Formula, Space group, Case, Theory, Remark, "ΔE_rel at q = -2, initial geometry q = -3 [eV]", "Huang-Rhys parameter for charge state -2, from the relaxed geometry of charge state -3", Effective vibrational energy ħΩ of the charge -2 state along the -2/-3 configuration coordinate [meV], Effective vibrational energy ħΩ of the charge -3 state along the -2/-3 configuration coordinate [meV]
monoclinic HfO2, P2_1/c, "Ta interstitial defect (Ta_i), net spin 1 μB at charge -2 and 0 μB at charge -3", r²SCAN, one charge is never the lowest (negative U); one charge would lose its carrier to a band; such values missed their lab check, 0.67, 28, 15, 16